DFT results

With r2SCAN+U, we obtain for NiAmAtO6 [P312] a highest zero-field quadrupole resonance frequency of the O nuclei of 1.41 MHz.
Calculations on Rb2LiSbBr6 [Fm-3m] with r2SCAN+rVV10 yield a highest zero-field quadrupole resonance frequency of the Br nuclei of 91.5 MHz.
Calculations on Sc4C2PS [P-6m2] with DFT (r2SCAN) yield a highest zero-field quadrupole resonance frequency of the S nuclei of 1.76 MHz.
With r2SCAN+rVV10, we obtain for HgCs2TeBr6 [Fm-3m] a highest zero-field quadrupole resonance frequency of the Br nuclei of 144 MHz.
Calculations on Ba2TbSbO6 [Fm-3m] with DFT (r2SCAN) yield a highest zero-field quadrupole resonance frequency of the O nuclei of 1.18 MHz.
With r2SCAN+rVV10, we obtain for Fr2YAgCl6 [Fm-3m] a highest zero-field quadrupole resonance frequency of the Cl nuclei of 5.81 MHz.
Calculations on Co6Y12Sr [Im-3] with DFT (r2SCAN) yield a highest zero-field quadrupole resonance frequency of the Co nuclei of 6.97 MHz.
Calculations on AcNaCs2I6 [Fm-3m] with r2SCAN+rVV10 yield a highest zero-field quadrupole resonance frequency of the I nuclei of 31.0 MHz.
With DFT (r2SCAN), we obtain for ReCaRa2O6 [Fm-3m] a highest zero-field quadrupole resonance frequency of the O nuclei of 0.340 MHz.
With r2SCAN+rVV10, we obtain for GdLiCs2I6 [Fm-3m] a highest zero-field quadrupole resonance frequency of the I nuclei of 71.9 MHz.
With DFT (r2SCAN), we obtain for AlGaNi2Co2Fe2 [P-4m2] a highest zero-field quadrupole resonance frequency of the Al nuclei of 0.060 MHz.
With r2SCAN+rVV10, we obtain for elpasolite YNaCs2Br6 a highest zero-field quadrupole resonance frequency of the Br nuclei of 30.0 MHz.
With r2SCAN+U, we obtain for Cr4Mn3AcO12 [Im-3] a highest zero-field quadrupole resonance frequency of the O nuclei of 1.12 MHz.
With DFT (r2SCAN), we obtain for Ba2IrPtZn6 [Fm-3m] a highest zero-field quadrupole resonance frequency of the Zn nuclei of 13.2 MHz.
Calculations on AgCu3Ni4O12 [Im-3] with r2SCAN+U yield a highest zero-field quadrupole resonance frequency of the O nuclei of 2.16 MHz.
Calculations on ZnCoSr2N [P4/mmm] with DFT (r2SCAN) yield a highest zero-field quadrupole resonance frequency of the N nuclei of 0.991 MHz.
With DFT (r2SCAN), we obtain for TaInBa2O6 [Fm-3m] a highest zero-field quadrupole resonance frequency of the O nuclei of 0.681 MHz.
With DFT (r2SCAN), we obtain for Ga6InY12 [Im-3] a highest zero-field quadrupole resonance frequency of the Ga nuclei of 6.26 MHz.
With r2SCAN+rVV10, we obtain for CdCs2GeCl6 [Fm-3m] a highest zero-field quadrupole resonance frequency of the Cl nuclei of 12.5 MHz.
Calculations on ZnCdCs2Cl6 [Fm-3m] with r2SCAN+rVV10 yield a highest zero-field quadrupole resonance frequency of the Cl nuclei of 13.6 MHz.
Calculations on Sn2CuS4 [Fd-3m] with DFT (r2SCAN) yield a highest zero-field quadrupole resonance frequency of the S nuclei of 1.35 MHz.
With DFT (r2SCAN), we obtain for SnInBa2O6 [Fm-3m] a highest zero-field quadrupole resonance frequency of the O nuclei of 1.25 MHz.
Calculations on Cs2SrNpO6 [Fm-3m] with DFT (r2SCAN) yield a highest zero-field quadrupole resonance frequency of the O nuclei of 0.796 MHz.
Calculations on MoCaBa2O6 [Fm-3m] with DFT (r2SCAN) yield a highest zero-field quadrupole resonance frequency of the O nuclei of 0.100 MHz.